Calculated properties

compound	symmetry	system	functional	remark	result
monoclinic Ba2AgIn2	C2/m, no. 12	Cd(In) (3-fold site), 1 in 12	HSE	-	density of states within about 0.4 eV of the Fermi level 0.469 states/eV per atom
monoclinic HfPt2Se3Te3	Cm, no. 8	sheet, 2 layers	r2SCAN+D3(BJ)	-	cleavage energy 0.41 J/m2
tetragonal RhPt2Zn4	I4/mmm, no. 139	Rh(Zn)^{0}, 28-atom cell	HSE	-	density of states within about 0.4 eV of the Fermi level 0.256 states/eV per atom
(100) orthorhombic ordered Cd0.25Zn0.75S surface	Pmn21, no. 31	9.6 Å film	MS0	doubtful: it includes the strain energy of another functional's geometry	surface energy 0.41 J/m2
Ga2Al2AsSb3	Cm	-	HISS+SOC	-	calculated widest gap near the Fermi level 0.321 eV; calculated gap between filled and empty levels 0.321 eV
trigonal Ta9MoNb2C6	P3m1, no. 156	far pair	GGA-PBEsol	-	density of states within about 0.4 eV of the Fermi level 0.343 states/eV per atom
Ni5Pt3Pd6Al2	C2	-	EAM (force field)	-	volume 13.7 Å³/atom
monoclinic In4Ga3P3As4	Cm, no. 8	Sn(In) (next to 3 As and 1 P), 1 in 12	LDA	doubtful: it includes the strain energy of another functional's geometry	substitution energy 0.61 eV
(11-20) rhombohedral CoNiCu3 surface	R3m, no. 160	6.2 Å film	r2SCAN+rVV10	-	work function 4.49 eV
Ba4Bi2O	I4mm	-	HSE	-	calculated smallest direct gap 1.123 eV
1T-tantalum ditelluride	P-3m1, no. 164	sheet, 4 layers	r2SCAN+rVV10	-	work function 4.53 eV
orthorhombic Fe2NiTe2	Ibam, no. 72	sheet, 2 layers	HSE06+D3(BJ)	-	calculated band gap 0.00 eV
monoclinic Ga7PAs2Sb4	Cm, no. 8	Se(As) (site 2 of 2), 1 in 6	GGA-PBEsol	doubtful	substitution energy -0.01 eV
Ti2TaNbN4	I4/mmm	-	GGA-PBEsol	-	formation energy -1.54 eV/atom
Mg2Co4AsP3	Amm2	-	MACE-MPA-0 (machine-learned potential)	-	formation energy -0.52 eV/atom
(100) monoclinic MnAuO3 surface	P21/m, no. 11	17.8 Å film	r²SCAN	not the ground state	largest spin moment on one atom 3.384 μB
cubic Co2FeAl	Fm-3m, no. 225	Pt(Co), 1 in 16	HSE	doubtful	density of states within about 0.4 eV of the Fermi level 0.271 states/eV per atom; spin polarisation near the Fermi level -2.93 %
monoclinic ordered Cs1.5K0.5AuP	Pm, no. 6	-	GGA-PBEsol	-	volume 32.1 Å³/atom
rhombohedral Hf2ZrNbN4	R-3m, no. 166	-	HSE	doubtful	density of states within about 0.4 eV of the Fermi level 0.295 states/eV per atom
rhombohedral Tl2ZrBr6	R-3, no. 148	Cd(Tl), 1 in 8	PET-OMat-S (machine-learned potential)	doubtful: it includes the strain energy of another functional's geometry	substitution energy 1.15 eV
triclinic InGa5P3Sb3	P1, no. 1	Vac(Sb)^{0} (site 3 of 3), 24-atom cell, from the pure elements	GGA-PBEsol	-	formation energy 2.25 eV
cubic Co2GaGe	Fm-3m, no. 225	-	SevenNet-0 (machine-learned potential)	-	volume 12.0 Å³/atom
Ba3Li2ZnCd3Ga6	C2	-	GGA-PBEsol	-	formation energy -0.32 eV/atom
hexagonal Ti6ZnBi	P-6m2, no. 187	Vac(Ti)^{0} (site 1 of 2), 24-atom cell, from the pure elements	WC	doubtful: it includes the strain energy of another functional's geometry	formation energy 1.61 eV
(010) monoclinic Ta3NbV surface	C2/m, no. 12	9.1 Å film	rev-vdW-DF2	-	calculated band gap 0.00 eV
monoclinic Ir4Si5	P21/m, no. 11	Sn(Ir) (next to 3 Ir and 7 Si), 1 in 16	r²SCAN	-	substitution energy 4.64 eV
hexagonal Sr2Mg6Sn3	P-62m, no. 189	-	PET-MAD-S 1.6 (machine-learned potential)	-	volume 28.2 Å³/atom
monoclinic Ca3Cu7Zn2	C2/m, no. 12	Vac(Cu)^{0} (7-fold site), 36-atom cell, from the pure elements	r2SCAN+D4	doubtful: it includes the strain energy of another functional's geometry	formation energy 0.97 eV
monoclinic Cr2Ag2SbS6	C2/m, no. 12	Mn(Cr), 1 in 6	r²SCAN	-	net spin moment of the cell 16 μB; largest spin moment on one atom 3.691 μB
monoclinic ordered Mg0.25Cd0.75Se0.5Te0.5	Cm, no. 8	-	r²SCAN	-	bulk modulus 45 GPa
tetragonal HfSb2 (hafnium diantimonide)	I4/mcm, no. 140	(101) surface plane, 4.5 Å film	optPBE-vdW	-	work function 4.65 eV
Cd2Hg2STe3	Pmm2	neutral Hg vacancy (next to 4 Te), 32-atom cell, from the pure elements	BEEF-vdW	doubtful: it includes the strain energy of another functional's geometry	formation energy 0.52 eV